Crystal & Space group & Method & Remark & Energy of mixing from Sn3Te2S2 and Sn3Se2S2 in the C2/m structure [meV/atom] \\
\hline
Sn3TeSeS2 & P-1 & DFT-LDA & doubtful: it includes the strain energy of another functional's geometry & 7.387 \\